We ran DFT (r2SCAN) on Al3Mn4W (P4/mmm, no. 123) and found that its mean interband ε″ (800–2500 nm) is 30.